First-principles data

[r²SCAN on HSE06 geometries] diamond (C), substitutional beryllium next to substitutional beryllium, 0 charge state, spin-1, near-C_3v symmetry: sum of Be atomic spin populations = 0.16 electrons, sum of C atomic spin populations = 1.84 electrons